Simulation summary

When CaGd2O4 [Pnma, no. 62] is calculated with HSE06, the high-frequency dielectric constant is 3.94, the refractive index n is 1.99, the refractive index anisotropy (Δn) is 0.045, the electronic zero-frequency reflectivity R(0) is 0.109 and the electronic polarizability volume is 11.7 Å³ per formula unit.
We ran r2SCAN+U and HSE06 on Ba2ZrVO6 [I4/mmm, no. 139] and found that its high-frequency dielectric constant is 4.96, its lattice contribution to the static dielectric constant is 73.7, its refractive index n is 2.23, its refractive index anisotropy (Δn) is 0.063, its electronic zero-frequency reflectivity R(0) is 0.145 and its electronic polarizability volume is 18.4 Å³ per formula unit.
When Ca4NiO6 [R-3c, no. 167] is calculated with HSE06, the high-frequency dielectric constant is 4.53, the refractive index n is 2.13, the refractive index anisotropy (Δn) is 0.053, the electronic zero-frequency reflectivity R(0) is 0.130 and the electronic polarizability volume is 17.1 Å³ per formula unit.
When Ag2SeO4 [Fddd] is calculated with r2SCAN, the high-frequency dielectric constant is 3.89, the lattice contribution to the static dielectric constant is 5.79, the refractive index n is 1.97, the refractive index anisotropy (Δn) is 0.039, the electronic zero-frequency reflectivity R(0) is 0.107 and the electronic polarizability volume is 12.1 Å³ per formula unit.
We ran PBEsol+U on TiTaO4 [Cmmm] and found that its high-frequency dielectric constant is 5.62, its lattice contribution to the static dielectric constant is 60.5, its refractive index n is 2.37, its refractive index anisotropy (Δn) is 0.399, its electronic zero-frequency reflectivity R(0) is 0.165 and its electronic polarizability volume is 10.0 Å³ per formula unit.
We ran HSE06 on FeAl2TeO8 [Cmmm, no. 65] and found that its high-frequency dielectric constant is 4.67, its refractive index n is 2.16, its refractive index anisotropy (Δn) is 0.352, its electronic zero-frequency reflectivity R(0) is 0.135 and its electronic polarizability volume is 15.0 Å³ per formula unit.
When C6H4CuN6O4 [C2/m] is calculated with HSE06, the high-frequency dielectric constant is 2.83, the refractive index n is 1.68, the refractive index anisotropy (Δn) is 0.155, the electronic zero-frequency reflectivity R(0) is 0.065 and the electronic polarizability volume is 22.2 Å³ per formula unit.
When Nd3FeO6 [Cmc21] is calculated with r2SCAN+U and HSE06, the high-frequency dielectric constant is 4.02, the lattice contribution to the static dielectric constant is 10.4, the refractive index n is 2.01, the refractive index anisotropy (Δn) is 0.040, the electronic zero-frequency reflectivity R(0) is 0.112 and the electronic polarizability volume is 18.0 Å³ per formula unit.
When BiCuF6 [R-3, no. 148] is calculated with r2SCAN and HSE06, the high-frequency dielectric constant is 3.86, the lattice contribution to the static dielectric constant is 7.42, the refractive index n is 1.97, the refractive index anisotropy (Δn) is 0.093, the electronic zero-frequency reflectivity R(0) is 0.106 and the electronic polarizability volume is 13.4 Å³ per formula unit.
We ran HSE06 on SnB5O7F3 [Cmc21, no. 36] and found that its high-frequency dielectric constant is 2.67, its refractive index n is 1.64, its refractive index anisotropy (Δn) is 0.139, its electronic zero-frequency reflectivity R(0) is 0.058 and its electronic polarizability volume is 15.0 Å³ per formula unit.
When brucite (magnesium hydroxide) is calculated with HSE06, the high-frequency dielectric constant is 2.47, the refractive index n is 1.57, the refractive index anisotropy (Δn) is 0.008, the electronic zero-frequency reflectivity R(0) is 0.049 and the electronic polarizability volume is 3.08 Å³ per formula unit. Measurements on it find an electronic permittivity of 2.5 (brucite, single crystal, along c, square of measured refractive index), a refractive index of 1.581 (brucite, at 589 nm) and a size of the birefringence of 0.021 (brucite, single crystal, at 589 nm, maximum birefringence).
When Sr2Ca2Bi2S [I4/mmm, no. 139] is calculated with r2SCAN and r2SCAN+rVV10, the high-frequency dielectric constant is 9.14, the lattice contribution to the static dielectric constant is 15.5, the refractive index n is 3.02, the refractive index anisotropy (Δn) is 0.129, the electronic zero-frequency reflectivity R(0) is 0.253 and the electronic polarizability volume is 40.9 Å³ per formula unit.